Simulation summary

According to r2SCAN, 4H-SiC (P63mc) doped with 3.8×10²⁰ cm⁻³ Bi (0.781% of the C sublattice) (neutral dopants periodically arranged on hexagonal sites (4 Si neighbors, symmetry 3m), undoped lattice constants from r2SCAN, SOC omitted) (remark: not checked against measurements; another form is close in energy, and other methods may prefer it; its carriers are neither clearly free nor bound) has a computed majority-channel Bi p gap-level centroid, E − E$_{VBM}$ of 0.34 eV, a computed bottom of the majority-spin bismuth p level in the gap above the valence band edge of 0.10 eV, a computed upper edge of the majority-spin bismuth p level in the band gap above the valence-band maximum of 0.58 eV, an occupation of the in-gap majority-spin Bi p state of 100 % and a localisation on Bi of the majority-spin Bi p defect level in the gap of 27 %.